DFT results

* ordered Sc2Mg0.5Zn2.5 (P4/mmm, #123), spin-orbit: if heavy: isotropic Eliashberg theory in r2SCAN Tc (isotropic Migdal–Eliashberg) 0.0 K
* CaSiTeO6 (P312), temperature: 300: r2SCAN c-axis lattice thermal conductivity at 300 K from the Boltzmann transport equation with r2SCAN 6.18 W/m-K